Computed values

An ordered monolayer of the alcohol C10H5F17O (R-OH → RO* + H*, R = 1H,1H,2H,2H-perfluorodecyl, H* on a surface anion) on uncoated rutile-phase SnO2(110) (2.33 molecules/nm², 1 per cell) was studied in rev-vdW-DF2 (remark: sensitive to the slab's thickness), where its number of gauche bonds in the tails equals 0 per cell, its mean number of bonds to the surface equals 1 per molecule and its bond length from the molecule's O to the surface's Sn equals 2.08 Å. Within rev-vdW-DF2, an ordered monolayer of the carboxylic acid C5H10O2 (R-COOH → RCOO* + ½ H2, R = butyl) on bare CoSi2(111), ending in a Si-Co-Si trilayer (4.1 molecules/nm², 2 per cell) is found to have a number of gauche bonds in the tails of 0 per cell, a mean number of bonds to the surface of 2 per molecule, a mean bond length from the molecule's O to the surface's Si of 1.83 Å and a bond length from the molecule's O to the surface's Co of 2.03 Å. An ordered monolayer of the aminosilane C10H16F9NSi (O-H* + R-SiMe2(NMe2) → O-SiMe2R* + HNMe2, R = 1H,1H,2H,2H-perfluorohexyl) on α-quartz SiO2(0001) slab with a geminal hydroxyl coverage of 9.7 OH/nm² (2.44 molecules/nm², 2 per cell) was studied in rev-vdW-DF2, where its number of gauche bonds in the tails equals 0 per cell, its mean number of bonds to the surface equals 1 per molecule and its mean bond length from the molecule's Si to the surface's O equals 1.69 Å. An ordered monolayer of the alcohol C10H5F17O (R-OH → RO* + ½ H2, R = 1H,1H,2H,2H-perfluorodecyl) on clean gold (111) surface (2.75 molecules/nm², 1 per cell) was studied in rev-vdW-DF2 (remark: without the herringbone reconstruction), where its number of gauche bonds in the tails equals 0 per cell, its mean number of bonds to the surface equals 3 per molecule and its mean bond length from the molecule's O to the surface's Au equals 2.34 Å. An ordered monolayer of the aminosilane C16H37NSi (O-H* + R-SiMe2(NMe2) → O-SiMe2R* + HNMe2, R = dodecyl) on ZrO2(-111) (monoclinic), hydroxylated, 4.5 bridging OH·nm⁻² (2.25 molecules/nm², 1 per cell) was studied in rev-vdW-DF2 (remark: includes a rearrangement of the surface), where its number of gauche bonds in the tails equals 0 per cell, its mean number of bonds to the surface equals 1 per molecule and its bond length from the molecule's Si to the surface's O equals 1.66 Å. Within rev-vdW-DF2, an ordered monolayer of the carboxylic acid C12H22O2 (R-COOH → RCOO* + H*, R = undec-10-enyl, H* on a surface anion) on pristine AlN(10-10) (2.59 molecules/nm², 2 per cell) is found to have a number of gauche bonds in the tails of 2 per cell, a mean number of bonds to the surface of 2 per molecule and a mean bond length from the molecule's O to the surface's Al of 1.88 Å. Within rev-vdW-DF2, an ordered monolayer of the alcohol C10H5F17O (R-OH → RO* + H*, R = 1H,1H,2H,2H-perfluorodecyl, H* on a surface anion) on bare tetragonal SrTiO3(001), SrO-ended (3.3 molecules/nm², 1 per cell) is found to have a number of gauche bonds in the tails of 0 per cell, a mean number of bonds to the surface of 2 per molecule and a mean bond length from the molecule's O to the surface's Sr of 2.52 Å. Within rev-vdW-DF2, an ordered monolayer of the phosphonic acid C12H24F3O3P (R-PO(OH)2 → RPO3H* + ½ H2, R = 12,12,12-trifluorododecyl) on pristine NiAl(110) (3.46 molecules/nm², 2 per cell) is found to have a number of gauche bonds in the tails of 0 per cell, a mean number of bonds to the surface of 2 per molecule and a mean bond length from the molecule's O to the surface's Al of 1.90 Å. An ordered monolayer of the carboxylic acid C5H10O2 (R-COOH → RCOO* + H*, R = butyl, H* on a surface anion) on bare hexagonal La2O3(0001) (3.74 molecules/nm², 2 per cell) was studied in rev-vdW-DF2 (remark: includes a rearrangement of the surface), where its number of gauche bonds in the tails equals 0 per cell, its mean number of bonds to the surface equals 3.5 per molecule and its mean bond length from the molecule's O to the surface's La equals 2.78 Å. Within rev-vdW-DF2, an ordered monolayer of the carboxylic acid C11H5F17O2 (R-COOH → RCOO* + ½ H2, R = 1H,1H,2H,2H-perfluorodecyl) on clean rhenium (0001) surface (2.54 molecules/nm², 1 per cell) is found to have a number of gauche bonds in the tails of 0 per cell, a mean number of bonds to the surface of 2 per molecule and a mean bond length from the molecule's O to the surface's Re of 2.12 Å.